| Formula | Symmetry | Functional | Remark | Result |
|---|---|---|---|---|
| Li16Sb2N8O | R-3 | DFT (PBEsol) | - | average volume per atom 10.0 Å³ per atom |
| Mn2Ca2Sr2O7 | P21/c | PBE+U | - | maximum atom-resolved spin moment 3.800 μB |
| ordered AlSb0.5As0.5 | P-4m2 | RPBE | without LO-TO splitting | ω_max(Γ) 344 cm^-1 |
| ordered Sn0.5Ge0.5S | P4/mmm | DFT-LDA | - | lowest ω_opt(Γ) (< 0 if imaginary) -144.4 cm^-1 |